[DD-PBE0 on HSE06 geometries] zircon-type ZrSiO4, lanthanum-vacancy pair (La_Zr–Va_O), charge -2, spin 1/2, about Cs symmetry, nucleus: O with 1 Si at 1.62 Å, 1 Zr at 2.10 Å and 1 La at 2.47 Å, 5.19 Å from the atom with the most spin, mean of 2 alike: Fermi contact hyperfine coupling a_iso of ¹⁷O = -6.50 MHz, uniaxial hyperfine constant b of the oxygen-17 nucleus (A∥ = a + 2b) = -1.35 MHz, ¹⁷O CQ = -3.81 MHz, spin-up minus spin-down electron count in the atom's Voronoi cell = 0.019 electrons
[r2SCAN + one-dimensional multiphonon theory with HSE06 coupling] wurtzite GaN [P63mc], B on Ga's site next to Li on Ga's site, net spin 1 μB at charge -1 and 0 μB at charge -2 (remark: depends on where the coupling is taken; such values missed their lab check badly, and real capture can be far faster): direct multiphonon-emission cross section for conduction-band electron capture at 300 K, q = -1 = 2e-22 cm²